DFT results

compound & system & functional & remark & result \\
\hline
P4mm BaTiO$_{3}$(001) ferroelectric capacitor with RuO$_{2}$-terminated SrRuO$_{3}$(001) top and bottom electrodes in short circuit & 17 cation planes thick, ending in BaO, cubic perovskite SrRuO3 strained to fit the film, abrupt single-domain model, with La in place of all the outermost cations at its top interface, polarized away from the top interface, reached by spontaneous reversal from the opposite polarity, planes counted from the interface that the polarization points away from & r2SCAN+rVV10 & not checked against measurements & polar cation–anion offset (out of plane, cation plane no. 13) 0.11 Å; polar cation–anion offset (out of plane, cation plane no. 14) 0.13 Å; polar cation–anion offset (out of plane, cation plane no. 15) 0.11 Å; polar cation–anion offset (out of plane, cation plane no. 16) 0.12 Å; polar cation–anion offset (out of plane, cation plane no. 17) 0.14 Å \\
amorphous InGaZnO4 (cooled at 3 K/ps) & In atom (bonded to 5 O; 2.61 Å from the defect) at interstitial H (charge +1; as a hydroxyl; nearest metals Zn at 2.5 Å, In at 2.6 Å, Ga at 2.9 Å, Zn at 2.9 Å and Zn at 3.1 Å) & r²SCAN & not checked against measurements; a learned potential made the glass; includes a lasting rearrangement of the glass; without the cell's charged background, about 0.2 eV higher per unit of positive charge; with the core hole its sign may differ & In 1s binding energy shift in the initial-state approximation, relative to the In mean in the pristine film 0.29 eV; In 1s binding energy shift in the initial-state approximation, relative to the same atom without the defect 0.06 eV \\
the gas-phase dissociation GeOCl⁻ → GeO + Cl⁻ & - & ωB97M-V//ωB97X-D3(BJ) & not checked against measurements & energy change on dissociation at 0 K 1.32 eV \\
the reaction SiBr3Cl* → SiBr3* + Cl* on Si-terminated C49-TiSi2(021) (axes a < c < b) & - & RPBE//rev-vdW-DF2 & - & saddle-point energy with respect to the gaseous reactant 1.12 eV \\